compound	symmetry	case	theory	net magnetic moment [μB per atom]
Mn$_{3}$InC	Pm$\bar{3}$m	spins ferromagnetic	PBEsol	0.85